Computed values

crystal  space group  method  result
trigonal Pb2CdI6  P-31m  DFT (LDA)  lowest optical phonon at the zone centre (negative if imaginary) 20.78 cm⁻¹
HfV3C4  Pm-3m  DFT (r2SCAN)  density of states within about 0.4 eV of the Fermi level 0.518 states/eV per atom; highest zone-centre vibration of the computed cell 800.3 cm⁻¹; energy of mixing from HfC and VC in the Fm-3m structure 154.3 meV/atom